Computed values

formula & symmetry & system & functional & remark & result \\
\hline
tetragonal lanthanum palladium zinc germanide LaPdZnGe$_{2}$ & No. 119 & (100) facet, 6.3 Å film & DFT (r2SCAN) & doubtful: the cell's symmetry or starting geometry may have kept it from a lower structure & work function 4.0 eV \\
trigonal strontium tantalum oxide SrTa$_{2}$O$_{6}$ & No. 162 & (10$\bar{1}$1) facet, 10.4 Å film & DFT (LDA) & - & EA 3.1 eV \\